Calculated properties

LiNbO3-type SnZnO3 (#161) was studied in DFT-r2SCAN, where its formation energy per atom equals -1.7 eV atom⁻¹.

Ag3Mn (#65) was studied in DFT-r2SCAN, where its maximum local magnetic moment equals 4.35 μ_B, its saturation magnetization equals 0.00 T, its unsigned degree of spin polarisation at EF equals 0.00 % and its E(lowest non-FM order) − E(FM) equals -83 meV per magnetic atom.

TiSi39C40 (#6) was studied in DD-r²SCANH, where its theoretical electronic band gap equals 3.3 eV.

BeSrGe (#194) was studied in DFT-PBEsol, where its formation energy per atom equals -0.4 eV atom⁻¹.

Within DFT-r2SCAN, MgW2C3 (C2/m) is found to have a magnetic moment of 0.0 μ_B/atom.

Within DFT-r2SCAN, Ag2CaGeTe4 (#121) is found to have a rigidity modulus of 7 GPa and a modulus of elasticity in tension of 20 GPa.

SnZnPt (#216) was studied in DFT-r2SCAN, where its rigidity modulus equals 25 GPa and its modulus of elasticity in tension equals 69 GPa.

Within r²SCAN+rVV10, Cs3NaZr2Te3I6 (P63/mmc) is found to have a formation energy per atom of -1.4 eV atom⁻¹.

Within DFT-r2SCAN, Ga2Ag2Te3Se (#5) is found to have a r2SCAN electronic dielectric constant of 9.43.

The (101) surface of FePtAl2 (P4/mmm) was studied in DFT-r2SCAN, where its specific surface energy equals 1.9 J/m².

Within DFT-r2SCAN, Hf6CN (P-31c) is found to have a magnetic moment of 0.0 μ_B/atom.

SnAs2 (#55) (temperature: 300) was studied in Boltzmann equation in r²SCAN+rVV10, where its Tr(κL)/3 at room temperature from DFT (r2SCAN) and the Boltzmann transport equation equals 6.83 W m⁻¹ K⁻¹, its lowest directional κL at room temperature (r2SCAN, phonon BTE) equals 1.21 W m⁻¹ K⁻¹, its κL anisotropy (max/min) at room temperature from the r²SCAN phonon BTE equals 13.78, its mean relative phonon linewidth at room temperature (BTE, r2SCAN) equals 0.56 % and its ratio of coherence conductivity κc to total lattice thermal conductivity κL at room temperature (BTE with the r2SCAN functional) equals 1.08 %.